First-principles data

Sr2ScTaO6 (space group No. 123), uniaxial [001] strain of +1.5%; PBEsol; total energy per atom referenced to zero strain: 2.306 meV/atom; σ (uniaxial, tension positive): 3.965 GPa